formula & space group & system & method & energy of formation [eV per atom] \\
\hline
Ir$_{2}$VSi$_{3}$ & No. 160 & - & r²SCAN & -0.63 \\
ordered Ta$_{0.5}$Nb$_{0.5}$S$_{2}$ & No. 160 & 2/2 superlattice & rVV10 & -1.15 \\